{"formula": "ZnBeO₂", "sg": "I4̄2d, No. 122", "xc": "PBEsol", "volume [Å³ per atom]": 9}